DFT results

La3FeO6 (Cmc21) by r2SCAN meta-GGA => volume per atom 15.8 Å³ per atom
chalcopyrite As₂MgSn (I4̄2d), (211)-oriented surface by r2SCAN meta-GGA => surface formation energy 0.74 J m⁻²
β-Al₂Ca₃N₄ by an optimally tuned hybrid => calculated band-gap energy 4.13 eV
Mn₁₁O₁₆Zn (C222) by r²SCAN+U (remark: the magnetic order is undecided) => net magnetization 0.18 Bohr magnetons per atom
Cs₃F₆Y (I4/mmm) by r2SCAN meta-GGA => net magnetization 0.00 Bohr magnetons per atom
Tl2HgSnS4 (I-42m), (110) surface by r2SCAN meta-GGA => ionization potential (IP) 4.57 eV
Ho₂Th (R3̄m) by r2SCAN meta-GGA => N(E_F) divided by the mean N(E) on the emptier side 0.894
Rb2PbO2 (P-1) by r²SCAN+rVV10 => net magnetization 0.00 Bohr magnetons per atom
CrB4 (Im-3m) by r2SCAN meta-GGA => formation energy per atom 0.71 eV/atom
In₅Te (Cm) by r²SCAN+rVV10 => theoretical density 6.85 g/cc, energy relative to competing phases 64 meV/atom, crystal binding energy relative to isolated atoms 2.69 eV/atom, DOS(E_F) 0.40 per eV per atom
V8MoCr2 (C2/m), (601) surface by r2SCAN meta-GGA => surface formation energy 2.61 J m⁻²
BeCaO₂ (I4̄2d) by HSE06 hybrid DFT => calculated band-gap energy 6.74 eV
CsCl-type AlPd by r2SCAN meta-GGA => net magnetization 0.00 Bohr magnetons per atom
CePd₂Sn₃ (Pbcm) by r2SCAN meta-GGA (remark: the magnetic order is undecided) => net magnetization 0.00 Bohr magnetons per atom
B₄Mg (Pnma), (101)-oriented surface by r²SCAN+rVV10 => surface formation energy 2.29 J m⁻²
CoFe₂ (I4/mmm) by r²SCAN+DMFT at 600 K with a fixed double counting => magnetic-ion character at the poorer band edge in DMFT, set to 0 if gapless or if a wide band determines the gap 0.00 %, mean persistent Fe moment (DMFT) 2.05 Bohr magnetons
Co₂GeSc₆ (Immm), (110)-oriented surface, no spin by r2SCAN meta-GGA (remark: perhaps lowered by a distortion) => surface formation energy 1.37 J m⁻²
N₃YZr₂ (I4/mmm) by r2SCAN meta-GGA => net magnetization 0.00 Bohr magnetons per atom
Fe₅Mn₂ (P1̄) by r2SCAN meta-GGA => shear modulus μ 60 GPa, E 154 GPa
ScMn2Ga5 (I4/mmm) by r2SCAN meta-GGA => formation energy per atom -0.37 eV/atom
BeZnSi2P4 (I-42m) by r2SCAN meta-GGA => theoretical density 2.99 g/cc, energy relative to competing phases 29 meV/atom, crystal binding energy relative to isolated atoms 3.92 eV/atom
ClF₂OP (Pnma), (210)-oriented surface by r²SCAN+rVV10 => surface formation energy 0.12 J m⁻²
LaSb5O9 (Cm) by r²SCAN+rVV10 => formation energy per atom -1.76 eV/atom
B2 CaO, (310)-oriented surface by r2SCAN meta-GGA (remark: perhaps lowered by a distortion) => surface formation energy 0.60 J m⁻² [experiment: CaO (Fm-3m): mean surface energy 1.37 J/m² (296 K, surface enthalpy from heat of dissolution of powder, heat of solution calorimetry)]